{"formula": "O_i defect in amorphous In-Ga oxide, cation ratio In:Ga = 2:1", "case": "at a site where it rests at charge 0 as a peroxide ion, with O bonded to In at 2.14 Å, In at 2.15 Å, and O bonded to In at 2.27 Å, In at 2.28 Å, In at 2.63 Å, Fermi level at the conduction band minimum, against ½O2", "xc": "DD-PBE0", "remark": "a learned potential made the glass; not checked against measurements, and a related check on crystals missed; one site in one model", "formation energy (charge -2) [eV]": -1.18}
{"formula": "tungsten on the gallium site near the interface of a-HfO₂ on a-InGaZnO₄", "case": "depth in a-InGaZnO₄ = 2.8 Å, relative to interface 1", "xc": "HSE06", "remark": "one site in one model; one charge is only metastable; the glass itself may hold the carrier; this method missed its lab check", "transition level above valence band of amorphous InGaZnO4 (+3/+2) [eV]": 2.83, "transition level above valence band of amorphous InGaZnO4 (+3/+1) [eV]": 2.68}
{"formula": "clean Si(001)-(2×1) surface", "case": "band of the As-H stretch of AsH2 bonded to Si (2 modes per cell) at the reacting site after the step AsH3(g) → AsH2* + H* (at the two atoms of one dimer (bare Si and bare Si)), 2.4 nm² surface cell", "xc": "rev-vdW-DF2", "remark": "the product may have lower forms", "mean length of the stretching bonds [Å]": 1.542}
{"formula": "clean Cu(111) surface", "case": "reaction [C2H3O2]* + HfI4 → I* + [C2H3O2]HfI3* at a full inhibitor layer of acetic acid (bound by AcOH → C2H3O2* + ½ H2; 6.7 per nm²), A = 1.48 nm², P = 10 Pa", "xc": "transition-state theory on rev-vdW-DF2//r2SCAN+rVV10", "remark": "not checked against measurements; a product has no bond to the surface, and might desorb; the product can fall back, so it assumes a further step that takes 1 s; the top may be a constrained point on the way into the layer; with estimated vibrations", "log10 of the net rate per site in s⁻¹, ignoring competing reactions (150 °C)": -1.5, "log10 of the net rate per site in s⁻¹, ignoring competing reactions (250 °C)": -1.3, "log10 of the net rate per site in s⁻¹, ignoring competing reactions (350 °C)": -1.6}
{"formula": "clean Mo(110) surface", "case": "inhibitor layer of benzaldehyde (bound by benzaldehyde → C7H5O* + ½ H2), surface cell area 1.54 nm², 0.7 molecules nm⁻²", "xc": "r2SCAN+rVV10", "fraction of the surface covered by the molecules' van der Waals spheres": 0.27, "diameter of the widest opening [Å]": 8.3, "mean height of the molecules' top atoms above the surface [Å]": 2.8}
{"formula": "P in place of one Rh atom 0.2 Å below the Al/Rh-terminated RhAl(110) surface", "case": "P relaxes off the site", "xc": "r2SCAN+rVV10 on rescaled rev-vdW-DF2 geometries", "remark": "the same calculation in rev-vdW-DF2 missed its lab check on pure metals", "substitution energy (P taken from gaseous PH3 minus 3/2 H2, Rh returned to solid Rh) [eV]": 1.47, "segregation energy (from the like site 4.3 Å deep, negative if this site is favored) [eV]": -2.26}
{"formula": "bare Ru(0001)", "case": "reaction HfCl4 → HfCl3* + Cl* at a full inhibitor layer of CF3COOH (bound by CF3COOH → C2O2F3* + ½ H2; 6.3 per nm²), less one molecule per cell,, 1.57 nm² cell", "xc": "rev-vdW-DF2//r2SCAN+rVV10", "remark": "not checked against measurements; from a constrained structure, not a true saddle; includes a rearrangement of the surface; the inhibitors move aside, over an unknown barrier; the top may be a constrained point on the way into the layer", "transition-state energy (relative to the separated reactants) [eV]": 0.85, "shift of the transition-state energy by the inhibitor (inhibited less uninhibited surface, each at its best site) [eV]": 3.18}
{"formula": "solution-phase reaction HF + SiF(NH₂)₂(NHSiH₃) → SiH₃(NH₂) + SiF₂(NH₂)₂ (solvent: water)", "case": "1 M undissociated species in pure water, implicit solvent only", "xc": "LC-ωPBE-D3(BJ)/SMD//B3LYP-D4", "remark": "checked against only a few measurements; the continuum hydrates HF too weakly", "Gibbs energy of reaction at 25 °C [kJ/mol]": -72.2}
{"formula": "La-doped wurtzite AlN with La on 16.7% of cation sites", "case": "(0001) thin film under -3% biaxial strain, one quasirandom Al₄₀La₈N₄₈ supercell, monodomain state", "xc": "r2SCAN+rVV10", "clamped-ion piezoelectric constant e33 [C/m²]": -0.77, "internal-strain part of the piezoelectric constant e33 [C/m²]": 1.53, "clamped-ion elastic constant C33 [GPa]": 441}
{"formula": "Si4O5N2 on Si(001)", "case": "Si dangling bond (backed by three Si, a model of the Pb1 centre) near the interface, 1.0 Å into the Si from interface 2, total charge 0, reaction: Si-H + H′2 → Si-H′ + HH′", "xc": "RPBE", "remark": "one path at one site in one model; an end point may not be fully relaxed; the same calculation in HSE06 missed its lab check", "forward barrier [eV]": 3.03, "reverse barrier [eV]": 3.04, "reaction energy (final less initial state) [eV]": 0.00}
{"formula": "SiH2F adsorbed on Si-terminated C54-TiSi2(111)", "xc": "RPBE//rev-vdW-DF2", "remark": "the same calculation in rev-vdW-DF2 missed its lab check", "formation energy (against HF(g), SiH4(g) and H2(g)) [eV]": -0.90}
{"formula": "isolated slab with 6 metal-atom layers built from bulk ferroelectric Pca21 ZrO₂ in the (100) orientation", "case": "P ∥ c, 2 × (O → NH) per face, 26 Å² cell", "xc": "LDA on r2SCAN+rVV10 geometries", "remark": "not checked against measurements; sensitive to the arrangement of H", "magnitude of the difference between its faces' vacuum levels [eV]": 0.00}
{"formula": "Br in place of one Si atom 5.1 Å below the Si-terminated PtSi(011) surface", "case": "axes b < a < c", "xc": "rev-vdW-DF2", "remark": "this method missed its lab check on pure metals", "substitution energy (Br taken from gaseous HBr minus ½ H2, Si returned to solid Si) [eV]": 3.14}
{"formula": "gas-phase reaction CH2C(NH2)NH2 → CH2CNH2 + NH2", "xc": "a collision-limit estimate on PBE0-D3(BJ) with Lindemann falloff", "remark": "not checked against measurements", "log10 of an upper bound on the rate constant in s⁻¹ (300 °C, in 100 Pa of N2)": -18.6}
{"formula": "clean α-Al₂O₃(0001)", "case": "Si atom (bonded to H and 3 Cl, and to O of the surface) of intact adsorbed SiHCl3, 0.73 nm⁻² coverage", "xc": "PBEsol ΔSCF on r2SCAN+rVV10 geometries", "remark": "its lab check passed, but had no case like this; at best metastable, as a reacted form is lower; a bond of the surface opens", "core-level Si 2p3/2 binding energy (from the vacuum level of the adsorbate-free surface, calibrated to one measured line) [eV]": 108.55}
{"formula": "H₃O⁺-assisted cleavage of the In–O bond by HF in water for the InF₂(H₂O)-OIn(OH)₂(H₂O) cluster model of In₂O₃", "case": "3 additional explicit water molecules, 1 M preassociated etchant, incoming ligand binds to the metal first", "xc": "ωB97M-V/C-PCM//B3LYP-D4", "remark": "this method missed its lab check; rough, as its top isn't a saddle; the metal has fewer neighbors than in many solids, so may react far more easily than its film; the metal may hold too few waters; ωB97M-V's barriers on metals are below measured ones; forms with a further bridge, which can be much lower, were left out", "Gibbs energy barrier at 25 °C (largest rise from the reactants or any minimum reached first) [kJ/mol]": 99.1, "log10 of the Eyring rate per bond in s⁻¹ (25 °C, 1 mol/L of preassociated etchant)": -4.6}
{"formula": "gas-phase dissociative ionization e⁻ + HfEt(NMe2)2 → Hf(NMe2)2⁺ + C2H5 + 2 e⁻", "xc": "ωB97M-V//ωB97X-D3(BJ)", "remark": "not checked against measurements", "thermochemical threshold energy at 0 K [eV]": 8.52}
{"formula": "zinc-blende boron monophosphide", "sg": "F4̄3m", "case": "tin substitutional on phosphorus (SnP)", "xc": "G₀W₀@r2SCAN + r2SCAN relaxation energies", "remark": "not converged with the cell's size; not checked against measurements", "transition level above valence band (0/-1) [eV]": 0.55}
{"formula": "the reaction Ir(CH3C(O)CHC(CH2)O)(acac)2* → Ir(acac)2* + CH3C(O)CHC(CH2)O* on Si-terminated IrSi(011) (axes b < a < c)", "case": "acac: acetylacetonate", "xc": "RPBE//rev-vdW-DF2", "remark": "the barrier may be too low, as DFT didn't follow the whole path; DFT didn't follow the whole path", "activation barrier from the adsorbed reactant [eV]": 1.40}
{"formula": "reaction TaCl5(g) + 2 SiCl4(g) + 13/2 H2(g) → TaSi2(s) + 13 HCl(g)", "xc": "ωB97M(2) with measured sublimation enthalpies and rev-vdW-DF2's formation energy of the solid", "remark": "the same calculation in ωB97M-V missed its lab check", "reaction enthalpy at 298 K [eV]": 8.13}
{"formula": "AuIn₂", "sg": "Fm3̄m", "xc": "RPBE", "remark": "not checked against measurements", "electron-phonon coupling constant λ": 0.446, "transport electron-phonon coupling constant λ_tr": 0.399, "logarithmic average phonon energy ω_log [meV]": 7.67}
{"formula": "Al₄CoLa", "sg": "Pmma", "case": "crystal structure from r²SCAN, cell edges b, c, a in order of increasing length", "xc": "r2SCAN", "mean Fermi velocity [×10⁵ m/s]": 3.76}
{"formula": "gas-phase reaction Ga(iPr-amd)3 + H2O → Ga(OH)(iPr-amd)2 + HiPr-amd", "case": "iPr-amd: N,N'-diisopropylacetamidinato", "xc": "PBE0-D3(BJ)", "magnitude of the transition state's imaginary frequency [cm-1]": 131, "O-H distance in the transition state (breaking bond) [Å]": 0.986, "Ga-N distance in the transition state (breaking bond) [Å]": 2.947, "N-H distance in the transition state (forming bond) [Å]": 1.756, "Ga-O distance in the transition state (forming bond) [Å]": 2.652}
{"formula": "Si₀.₅Ge₀.₅(100)-(2×1) slab with every dimer atom bonded to a single F", "case": "etch step F2(g) → F (on a further Si) + F (on its neighbour Ge and a further Si), with the surface's Ge-Si parted (the first reaction of F2 near the Ge-Ge back bond of (*Ge)2GeF2; once the site has reacted with 1 F2), 1.22 nm² supercell", "xc": "r2SCAN+rVV10", "remark": "not checked against measurements; one random arrangement of the alloy", "adsorption energy before reaction (negative if bound) [eV]": -0.20, "reaction energy (from the separated reactants to the product) [eV]": -5.89}
{"formula": "aqueous [Al(C6H13NO4)(OH)(H2O)4]²⁺", "case": "octahedral, singlet, ligand bound by 1 carboxyl O, protonated at alcohol O ×2 and amine N; ligand, in any protonation state: bicinate", "xc": "ωB97M-V/SMD//B3LYP-D4 with no outer waters", "intrinsic atomic orbital charge on Al [e]": 1.48, "intrinsic atomic orbital charge on the bicinate ligand [e]": 0.48, "mean intrinsic atomic orbital charge per water ligand [e]": 0.17, "intrinsic atomic orbital charge on the hydroxide ligand [e]": -0.64, "intrinsic atomic orbital charge on the most positive H [e]": 0.450}
{"formula": "the reaction Al(C2H5)Br2* → Al(C2H5)Br* + Br* on Al/Sc-terminated Al3Sc(111)", "xc": "harmonic transition-state theory on rev-vdW-DF2", "remark": "this method missed its lab check on barriers", "log10 of the forward rate constant in s⁻¹ (200 °C)": 11.5, "log10 of the forward rate constant in s⁻¹ (300 °C)": 11.7, "log10 of the forward rate constant in s⁻¹ (400 °C)": 11.9, "log10 of the backward rate constant in s⁻¹ (300 °C, per site at unit coverages)": 10.6, "log10 of the reaction probability per collision from the gas (300 °C)": 0.0}
{"formula": "Ni₃Si (trinickel silicide)", "sg": "Pm3̄m", "case": "N at a vacancy trap on the Ni sublattice, 5 Ni in the N coordination shell, counting Ni vacancy formation relative to pure Ni, N supplied by NH₃ with loss of H₂", "xc": "RPBE on rescaled r2SCAN geometries", "remark": "not checked against measurements", "solution energy (without zero-point energy) [eV]": 3.69, "solution energy (with zero-point energy from r2SCAN) [eV]": 3.31}
{"formula": "OH/NH-terminated β-Si₃N₄(0001) (6.0 OH/nm², 6.0 NH/nm²)", "case": "etch step (*N)2(*NH)Si(OH) + HF(g) → (*N)2SiF(OH)···*NH2 (HF adding across the Si-N back bond (to *NH), with a neighbouring group of the surface as the proton's relay), cell area 1.50 nm²", "xc": "transition-state theory on r2SCAN+rVV10", "remark": "this method missed its lab check on barriers; the surface is metastable, as it has a lower form", "log10 of the rate of crossing the barrier in s⁻¹ (from the gas at 1 Torr, per free site, 25 °C)": -7.3, "log10 of the rate of crossing the barrier in s⁻¹ (from the gas at 1 Torr, per free site, 250 °C)": -3.2, "log10 of the rate of crossing the barrier in s⁻¹ (from the gas at 1 Torr, per free site, 600 °C)": -1.0, "log10 of the rate constant of crossing the barrier in s⁻¹ (from the adsorbed state, 25 °C)": -6.5, "log10 of the rate constant of crossing the barrier in s⁻¹ (from the adsorbed state, 250 °C)": 1.6, "log10 of the rate constant of crossing the barrier in s⁻¹ (from the adsorbed state, 600 °C)": 5.9}
{"formula": "the gas-phase reaction [Cu(OH)]2 → 2 Cu(OH)", "xc": "a collision-limit estimate on ωB97M(2)//PBE0-D3(BJ)", "remark": "not checked against measurements", "log10 of an upper bound on the high-pressure rate constant in s⁻¹ (200 °C)": -6.4, "log10 of an upper bound on the high-pressure rate constant in s⁻¹ (300 °C)": -2.4, "log10 of an upper bound on the high-pressure rate constant in s⁻¹ (400 °C)": 0.4}
{"formula": "isolated slab with 6 metal-atom layers built from bulk ferroelectric Pca21 Hf₀.₅Zr₀.₅O₂ in the (001) orientation", "case": "alternating hafnium and zirconium planes, polar c axis, 1 HCl taken up for every 26 Å² of each face, faces designated by the polarization as cut", "xc": "r2SCAN on r2SCAN+rVV10 geometries", "remark": "not checked against measurements; the film left that phase as it relaxed, and what it became depends on the search", "excess energy per surface area (mean of both faces, relative to the crystal and free HCl at 0 K) [J/m²]": 0.716, "energy relative to the bulk monoclinic (P21/c) phase and free HCl at 0 K [meV per cation]": 252.4}
{"formula": "H-covered 4H-SiC(0001) with bilayer steps", "case": "reaction H* + H* → H2(g) (recombinative desorption) at an atom of a step's edge and the lower terrace's nearest (C-H and Si-H), 2.62 nm² cell", "xc": "r2SCAN+rVV10", "zero-point correction to the activation barrier [eV]": -0.21, "zero-point correction to the reaction energy (to the separated products) [eV]": -0.28}
{"formula": "RuAl(110), terrace coverage 6.0 Cl/nm²", "case": "etch step *AlCl2 + *Cl → AlCl3(g) (the Al is an adatom, and takes Cl from the terrace), 1.00 nm² supercell", "xc": "r2SCAN+rVV10", "remark": "not checked against measurements; its electronic state is in doubt; r2SCAN+rVV10's magnetism here may be an artefact", "activation barrier [eV]": 0.22, "overall barrier (largest rise from any state to a later one, desorption included) [eV]": 2.46}